r2SCAN gives tetragonal Al₅P₄As (I-4m2) a formation enthalpy of -0.72 eV per atom.

BEEF-vdW gives tetragonal K₂MoOF₅ (I4mm) a formation enthalpy of -2.76 eV per atom.

HSE06 gives rhombohedral Pb₆SnSe₇ (R-3m) a formation enthalpy of -0.58 eV per atom.

r2SCAN+SOC predicts that rhombohedral Ti₃Te₅Se (R3) (remark: doubtful: it includes the strain energy of another functional's geometry) has a formation enthalpy of -0.90 eV per atom.

PBEsol gives TiNb5C3 (R3) a formation enthalpy of -0.57 eV per atom.

HSE06 gives trigonal In₅AlAs₆ (P3m1) a formation enthalpy of -0.38 eV per atom.

HSE06 gives monoclinic Ba₂BiNbO₆ (C2/m) a formation enthalpy of -2.56 eV per atom.

r2SCAN+rVV10 predicts that tetragonal ScZrNi₂ (P4/mmm) has a formation enthalpy of -0.41 eV per atom.

PBEsol gives triclinic SrCa₃N₄H₂ (P1) a formation enthalpy of -0.69 eV per atom.

HSE06 predicts that ZrIr2In (I4/mmm) has a formation enthalpy of -0.82 eV per atom.

LDA gives orthorhombic Hf₃TiN₄ (Cmmm) a formation enthalpy of -2.19 eV per atom.

LDA predicts that orthorhombic Ca₂GeO₄ (dicalcium germanate) (Ama2) (remark: doubtful: it includes the strain energy of another functional's geometry) has a formation enthalpy of -2.85 eV per atom.

HSE06 predicts that monoclinic Sr₄BeCdP₂As₂ (Pm) has a formation enthalpy of -0.94 eV per atom.

LDA predicts that orthorhombic MgCd₃SeS₃ (Amm2) has a formation enthalpy of -0.85 eV per atom.

rVV10 gives trigonal SnPbSi₂Se₆ (P312) a formation enthalpy of -0.38 eV per atom.

HSE06 gives monoclinic K₂Cu₂SeS (C2/m) a formation enthalpy of -0.84 eV per atom.

PET-MAD-S 1.6 (machine-learned potential) predicts that Mg4ZrAg (P4/mmm) has a formation enthalpy of -0.07 eV per atom.

PBEsol gives Be2PbSiP4 (I-4) a formation enthalpy of -0.18 eV per atom.

r2SCAN+D3(BJ)-ATM+SOC gives hexagonal Ta₄ZnAlN₂ (P-6m2) a formation enthalpy of -0.68 eV per atom.

MS2 gives tetragonal Ti₃Ge (I4/mmm) (remark: doubtful: it includes the strain energy of another functional's geometry) a formation enthalpy of -0.43 eV per atom.

HSE06 gives cubic La₂Rh₆BC (Fm-3m) a formation enthalpy of -0.75 eV per atom.

optB86b-vdW predicts that orthorhombic TiSiC₂ (Pmn2₁) (remark: doubtful: it includes the strain energy of another functional's geometry) has a formation enthalpy of -0.15 eV per atom.

r2SCAN predicts that Pt4S7Te (R3m) has a formation enthalpy of -0.46 eV per atom.

HSE06 gives Nb3MoSi2Ge2 (Pmm2) a formation enthalpy of -0.29 eV per atom.

optB88-vdW predicts that trigonal TiZrPtSe₆ (P312) has a formation enthalpy of -0.94 eV per atom.

r2SCAN+D3(BJ) gives monoclinic Te₄As₃PSe₂ (Cm) a formation enthalpy of 0.00 eV per atom.

rev-vdW-DF2 predicts that monoclinic Mg₂VN₃ (C2/c) (remark: doubtful: it includes the strain energy of another functional's geometry) has a formation enthalpy of -1.08 eV per atom.

rev-vdW-DF2 predicts that tetragonal YAg₂Ga₂ (I4/mmm) has a formation enthalpy of -0.36 eV per atom.

rSCAN gives trigonal Ba₂AgAu (P3m1) a formation enthalpy of -0.32 eV per atom.

r2SCAN+D3(BJ) predicts that BaHN (Pnma) has a formation enthalpy of -0.78 eV per atom. In experiments on BaHN (Fm-3m), the formation enthalpy is -53.8 kcal/mol (298 K).

r2SCAN+D3(BJ)-ATM gives orthorhombic Hf₂Pd₂LiAg (Amm2) a formation enthalpy of -0.42 eV per atom.

PBEsol predicts that rhombohedral SrZrO₃ (strontium zirconium oxide) (R-3c) has a formation enthalpy of -3.41 eV per atom. In the lab, SrZrO3 (Pnma) shows a formation enthalpy of -422.6 kcal/mol (298 K).